Simulation summary

crystal & system & method & remark & result \\
\hline
Cl at the Cu Σ3 (111)[1-10] symmetric tilt GB (fcc) & one solute atom per 0.66 nm² & r²SCAN & not checked against measurements & surface binding energy of the solute relative to a substitutional site in bulk Cu, negative for binding, at the most stable site on either fracture surface -3.81 eV \\
gaseous RuCl2 & name: ruthenium dichloride & ωB97M-V//ωB97X-D3(BJ) & - & ground-state spin multiplicity (2S + 1) 5 \\